Calculated properties

r2SCAN+rVV10 run on isolated Cu adatom on Mo(110) with 25% Ag in the top layer (remark: the added element's arrangement is assumed) finished: distance to the nearest Mo atom (at the easiest hop's saddle) = 2.39 Å, height above the clean surface's outermost atom (at the easiest hop's saddle) = 1.66 Å, Bader charge (at the easiest hop's saddle) = -0.09 e, magnitude of its Hirshfeld spin moment (at the easiest hop's saddle) = 0.00 μB